Simulation summary

r2SCAN meta-GGA gives rhombohedral TiSnTaS6 [R3, No. 146] (ε_biax = -0.8% in the (0001) plane) a mean density of states in a window of roughly ±0.2 eV centred on E_F of 0.198 states/eV per atom.
DFT (PBEsol) predicts that KHg4Bi3 [P4/mmm] (-4.5% biaxial strain in the (001) plane, other dimensions held) (remark: doubtful) has a mean density of states in a window of roughly ±0.2 eV centred on E_F of 0.409 states/eV per atom.
HSE06+D3(BJ) gives rhombohedral MgNSe3 [R-3, No. 148] a mean density of states in a window of roughly ±0.2 eV centred on E_F of 0.107 states/eV per atom.
HSE06 hybrid DFT gives orthorhombic TaW3Cu2 [Cmmm, No. 65] (+3% axial strain in the [010] direction) a mean density of states in a window of roughly ±0.2 eV centred on E_F of 0.589 states/eV per atom, a strain energy E_s of 11.74 meV per atom and a uniaxial stress (+ tensile, − compressive) of 8.493 GPa.
MN15-L gives orthorhombic Ta3W2Mo3 [Pmmm, No. 47] (ε_biax = +1% in the (001) plane) a mean density of states in a window of roughly ±0.2 eV centred on E_F of 0.498 states/eV per atom.
DFT (PBEsol) predicts that orthorhombic Ag5Pt4Ni [Pmmm, No. 47] has a mean density of states in a window of roughly ±0.2 eV centred on E_F of 0.878 states/eV per atom, a spin polarisation of the electronic states near the Fermi level of -23.37 %, a highest spin moment of any atom of 0.289 Bohr magnetons, a Voigt–Reuss–Hill shear modulus of 36.38 GPa, a Hill-averaged Young's modulus of 102.4 GPa and a Poisson's ratio ν_H in the Hill approximation of 0.407.
r²SCAN+D3(BJ) predicts that ScTlTe3 [Cmc21] has a mean density of states in a window of roughly ±0.2 eV centred on E_F of 0.065 states/eV per atom.
DFT (PBEsol) gives tetragonal RuCu3Al5 [I-4m2, No. 119] a mean density of states in a window of roughly ±0.2 eV centred on E_F of 0.466 states/eV per atom.
r²SCAN+rVV10 gives 1T-vanadium ditelluride [P-3m1, No. 164] (ε_biax = -1.5% in the (0001) plane) a mean density of states in a window of roughly ±0.2 eV centred on E_F of 0.676 states/eV per atom, an average Fermi velocity of 2.297 10⁵ m/s, a spin polarisation of the electronic states near the Fermi level of 74.78 % and a highest spin moment of any atom of 1.599 Bohr magnetons.
AM05 predicts that tetragonal W5Sb4 [I4/m, No. 87] has a mean density of states in a window of roughly ±0.2 eV centred on E_F of 0.648 states/eV per atom.
r2SCAN meta-GGA predicts that orthorhombic EuZnIn [Imm2, No. 44] has a mean density of states in a window of roughly ±0.2 eV centred on E_F of 1.027 states/eV per atom, a spin polarisation of the electronic states near the Fermi level of 71.71 % and a highest spin moment of any atom of 6.953 Bohr magnetons.
DFT (PBEsol) predicts that tetragonal indium bismuthide (InBi) [P4/nmm, No. 129] (+2% axial strain in the [110] direction) (remark: doubtful: the k-mesh, or the interpolation on it, may be too coarse) has a mean density of states in a window of roughly ±0.2 eV centred on E_F of 0.294 states/eV per atom and an average Fermi velocity of 6.483 10⁵ m/s.
WC gives cubic Rb3CrTe4 [I-43m, No. 217] ((001) plane strained biaxially by -1.5%, remaining dimensions unchanged) a mean density of states in a window of roughly ±0.2 eV centred on E_F of 0.559 states/eV per atom, a spin polarisation of the electronic states near the Fermi level of 98.44 % and a highest spin moment of any atom of 1.881 Bohr magnetons.
vdW-DF3-opt2 predicts that tetragonal Ru2NiAl2 [I4mm, No. 107] (-1.2% axial strain in the [001] direction) has a mean density of states in a window of roughly ±0.2 eV centred on E_F of 1.087 states/eV per atom.
HSE12s predicts that monoclinic CoAgNi6 [P2/m, No. 10] has a mean density of states in a window of roughly ±0.2 eV centred on E_F of 0.179 states/eV per atom, a spin polarisation of the electronic states near the Fermi level of 2.62 % and a highest spin moment of any atom of 2.334 Bohr magnetons.
r2SCAN meta-GGA predicts that CrB-type ScSi [Cmcm] (+3% biaxial strain in the (100) plane) has a mean density of states in a window of roughly ±0.2 eV centred on E_F of 0.544 states/eV per atom, an average Fermi velocity of 4.255 10⁵ m/s, a strain energy E_s of 21.22 meV per atom and a mean biaxial stress (tension positive) of 5.890 GPa.
WC predicts that Ru3Ni [Pmm2] (-1.5% biaxial strain in the (001) plane) has a mean density of states in a window of roughly ±0.2 eV centred on E_F of 1.032 states/eV per atom and an average Fermi velocity of 3.383 10⁵ m/s.
DFT-LDA predicts that tetragonal Co4Ga3Sn [P4/mmm, No. 123] (+1.5% axial strain in the [100] direction) has a mean density of states in a window of roughly ±0.2 eV centred on E_F of 0.690 states/eV per atom.
DFT-LDA predicts that cubic Lu6In2N [Fm-3m, No. 225] has a mean density of states in a window of roughly ±0.2 eV centred on E_F of 0.830 states/eV per atom.
MS-PBEl gives monoclinic Ti2CoAl4 [Cm, No. 8] a mean density of states in a window of roughly ±0.2 eV centred on E_F of 0.679 states/eV per atom.
HSE12s predicts that hexagonal YOs3B2 [P6/mmm, No. 191] has a mean density of states in a window of roughly ±0.2 eV centred on E_F of 0.467 states/eV per atom.
MS1 gives cubic MnAu2Sn [Fm-3m, No. 225] (-1.5% axial strain in the [111] direction) a mean density of states in a window of roughly ±0.2 eV centred on E_F of 0.254 states/eV per atom, an average Fermi velocity of 9.385 10⁵ m/s, a spin polarisation of the electronic states near the Fermi level of -32.33 % and a highest spin moment of any atom of 4.156 Bohr magnetons.
DFT (PBEsol) gives rhombohedral InAl4N2As3 [R3m, No. 160] a mean density of states in a window of roughly ±0.2 eV centred on E_F of 0.086 states/eV per atom.
r²SCAN+SOC predicts that hexagonal CaInSn [P6_3/mmc, No. 194] (external pressure of 1 GPa) has a mean density of states in a window of roughly ±0.2 eV centred on E_F of 0.312 states/eV per atom.
DFT (PBEsol) gives CrS [P63/mmc] (on the lattice of CrSe) a mean density of states in a window of roughly ±0.2 eV centred on E_F of 0.738 states/eV per atom, a spin polarisation of the electronic states near the Fermi level of 48.71 %, a highest spin moment of any atom of 3.390 Bohr magnetons, a magnetocrystalline anisotropy per atom (positive favours an easy axis over an easy plane) of -0.057 meV per atom, a MAE per unit volume (positive for easy-axis anisotropy) of -0.531 MJ/m³ and an orbital magnetic moment of the most magnetic element of -0.022 Bohr magnetons. Experiment gives unstrained CrS (C2/c) an ordered moment of 3.4 μB (for Cr, 77 K).
HSE12s gives Ag4Ni4Bi [I4/mmm] (on the lattice of Ag4Cd4Bi) a mean density of states in a window of roughly ±0.2 eV centred on E_F of 0.330 states/eV per atom, a spin polarisation of the electronic states near the Fermi level of -1.39 % and a highest spin moment of any atom of 1.032 Bohr magnetons.
DFT (PBEsol) gives B2 RhAl [Pm-3m] (+1.5% biaxial strain in the (001) plane, other dimensions held) a mean density of states in a window of roughly ±0.2 eV centred on E_F of 0.353 states/eV per atom, an average Fermi velocity of 4.864 10⁵ m/s, a strain energy E_s of 8.270 meV per atom and a mean biaxial stress (tension positive) of 6.634 GPa.
HSE06 hybrid DFT gives CoAl4Ni2Cu [P4mm] a mean density of states in a window of roughly ±0.2 eV centred on E_F of 0.241 states/eV per atom, a spin polarisation of the electronic states near the Fermi level of -13.42 % and a highest spin moment of any atom of 1.204 Bohr magnetons.
DFT (PBEsol) predicts that ε-iron ([11-20]–[1-100] shear strain: +2.4%) has a mean density of states in a window of roughly ±0.2 eV centred on E_F of 1.190 states/eV per atom, an average Fermi velocity of 3.666 10⁵ m/s, a strain energy E_s of 3.661 meV per atom and a σ_shear of 4.897 GPa.
MGGAC predicts that HfTiZr4Si4 [P4/m] (-1% biaxial strain in the (001) plane) has a mean density of states in a window of roughly ±0.2 eV centred on E_F of 0.791 states/eV per atom.
PBEsol+SOC gives trigonal CeZrSbO6 [P312, No. 149] a mean density of states in a window of roughly ±0.2 eV centred on E_F of 0.713 states/eV per atom, a highest spin moment of any atom of 0.729 Bohr magnetons and a maximum absolute local orbital moment of 0.736 Bohr magnetons.
DFT (PBEsol) gives cubic SrPd5 [F-43m, No. 216] a mean density of states in a window of roughly ±0.2 eV centred on E_F of 0.794 states/eV per atom, a Voigt–Reuss–Hill shear modulus of 41.67 GPa, a Hill-averaged Young's modulus of 112.8 GPa, a second-order elastic constant C11 of 173.4 GPa, a second-order elastic constant C12 of 106.1 GPa and a second-order elastic constant C44 of 48.07 GPa.